DFT results

- Ca2MgSn8 (P4/mmm, no. 123): r²SCAN unscreened plasma energy of free electrons 5.94 eV, least unscreened plasma energy over polarisations 5.47 eV, lowest plasmon 13.04 eV, plasmonic quality −ε1/ε2 at 633 nm 1.2, sunlight absorbed by an opaque piece 20 %, daylight through a 10 nm film 19 %
- TaNb2Sn (Ama2, no. 40): r²SCAN unscreened plasma energy of free electrons 3.43 eV, least unscreened plasma energy over polarisations 3.30 eV, lowest plasmon 19.27 eV, sunlight absorbed by an opaque piece 41 %, daylight through a 10 nm film 19 %, width of hyperbolic range 0.00 eV